{"compound": "Sn5Se7", "space_group": "No. 11", "method": "r²SCAN", "net magnetization [μB/atom]": 0.0}
{"compound": "Co13Ga3", "space_group": "Amm2", "method": "r²SCAN", "largest site-resolved magnetic moment [Bohr magnetons]": 1.89, "magnetic polarization J [T]": 1.38, "absolute value of the spin polarization at EF [%]": 35, "E(lowest non-FM order) − E(FM) [meV per magnetic atom]": 71}
{"compound": "ScNi5", "space_group": "No. 216", "method": "r²SCAN", "E_f [eV atom⁻¹]": -0.2}
{"compound": "NaY(SeO4)2", "space_group": "No. 82", "method": "HSE06", "calculated electronic band gap [eV]": 5.7}
{"compound": "LiNi2F5", "space_group": "Cmcm", "method": "r²SCAN", "density [g/cm^3]": 3.91, "decomposition energy ΔEd (compound minus competing phases) [meV/atom]": 63, "atomization energy per atom [eV atom⁻¹]": 4.33}
{"compound": "Ca3Au3In", "space_group": "No. 62", "method": "r²SCAN+rVV10", "density [g/cm^3]": 8.18, "decomposition energy ΔEd (compound minus competing phases) [meV/atom]": -7, "atomization energy per atom [eV atom⁻¹]": 3.75, "N(EF) [per eV per atom]": 0.44}
{"compound": "Sb2SiTe4", "space_group": "No. 166", "method": "HSE06+D3", "net magnetization [μB/atom]": 0.0}
{"compound": "In6SnBr8", "space_group": "No. 148", "method": "r²SCAN+rVV10", "G-modulus [GPa]": 4, "tensile modulus [GPa]": 10}
{"compound": "TaMoTe4", "space_group": "No. 31", "method": "r²SCAN+rVV10", "G-modulus [GPa]": 21, "tensile modulus [GPa]": 56}
{"compound": "Mg6GeO8", "space_group": "Fm-3m", "method": "r²SCAN+rVV10", "G-modulus [GPa]": 116, "tensile modulus [GPa]": 278}
{"compound": "Ca2Sb2S5", "space_group": "No. 14", "method": "r²SCAN", "electronic part of the relative permittivity at the r²SCAN level": 6.90}
{"compound": "PbTi2O6", "space_group": "No. 60", "method": "HSE06", "calculated Eg^dir [eV]": 3.38}
{"compound": "NiS2O6F2", "space_group": "R-3", "method": "r²SCAN+U+rVV10", "remark": "the magnetic order is undecided", "net magnetization [μB/atom]": 0.2}
{"compound": "AgZn2InS4", "space_group": "No. 121", "method": "r²SCAN+rVV10", "density [g/cm^3]": 4.63, "decomposition energy ΔEd (compound minus competing phases) [meV/atom]": 17, "atomization energy per atom [eV atom⁻¹]": 3.42}
{"compound": "U2RhGa3", "space_group": "Cm", "method": "r²SCAN", "calculated electronic band gap [eV]": 0.0}
{"compound": "TaNi", "space_group": "Cmcm", "method": "r²SCAN", "density [g/cm^3]": 13.94, "decomposition energy ΔEd (compound minus competing phases) [meV/atom]": 107, "atomization energy per atom [eV atom⁻¹]": 6.49, "N(EF) [per eV per atom]": 0.77}
{"compound": "SmNi4Si", "space_group": "No. 65", "method": "r²SCAN", "E_f [eV atom⁻¹]": -0.6}
{"compound": "Bi3ScO6", "space_group": "No. 148", "method": "DD-r²SCANH with spin-orbit coupling", "calculated electronic band gap [eV]": 3.7}
{"compound": "CrAu7", "space_group": "No. 225", "method": "r²SCAN", "G-modulus [GPa]": 24, "tensile modulus [GPa]": 68}
{"compound": "Cu2GaAlSe2S2", "space_group": "C2", "method": "the study of doping limits (r²SCAN, against HSE06's band edges)", "E_CBM − E_pin for n-type doping [eV]": 0.865, "Fermi-level limit for hole doping, measured upward from the top of the valence band [eV]": -0.19}
{"compound": "Ni2GaS3", "space_group": "No. 62", "method": "r²SCAN", "largest site-resolved magnetic moment [Bohr magnetons]": 0.91, "magnetic polarization J [T]": 0.00, "absolute value of the spin polarization at EF [%]": 0.00, "E(lowest non-FM order) − E(FM) [meV per magnetic atom]": -7}
{"compound": "Ni2In3", "space_group": "P-3m1", "method": "r²SCAN", "bulk modulus K [GPa]": 110}
{"compound": "Ta3In", "space_group": "No. 129", "method": "r²SCAN+rVV10", "E_f [eV atom⁻¹]": 0.1}
{"compound": "(0 0 1)-oriented TbTi2Ga4 surface", "space_group": "No. 139", "method": "r²SCAN", "specific surface energy [J m⁻²]": 1.5}
{"compound": "8H-Ba2CrTaO6", "method": "r²SCAN", "volume per atom [A^3/atom]": 13}
{"compound": "CsMgScSe3", "space_group": "No. 63", "method": "HSE06", "E_f [eV atom⁻¹]": -1.7}
{"compound": "Ga2TeS5", "space_group": "P1", "method": "HSE06", "calculated Eg^dir [eV]": 2.73}
{"compound": "FeSi31B16P16", "space_group": "No. 5", "method": "r²SCAN", "E_f [eV atom⁻¹]": -0.2}
{"compound": "Sc3AlSi2", "space_group": "No. 63", "method": "r²SCAN", "average energy of a set of vacancies [eV]": 2.20}
{"compound": "(1 3 1)-oriented MnFeB3 surface", "space_group": "No. 63", "method": "RPBE", "Ead of H using RPBE [eV]": -0.40, "E_ads of OH (RPBE) [eV]": -0.52, "RPBE adsorption energy of H relative to that of OH [eV]": 0.13}
{"compound": "Ge3SiO8", "space_group": "No. 154", "system": "Fe interstitial (Fe(i))", "method": "the study of a defect (r²SCAN, against HSE06's band edges)", "mid-gap defect formation energy in the most favourable chemical-potential limit [eV]": 0.92, "midgap interstitial formation energy E_form relative to the elemental phase [eV]": 0.73}
{"compound": "AgCuZnSnTe4", "space_group": "I-4", "method": "r²SCAN+rVV10", "E_f [eV atom⁻¹]": -0.2}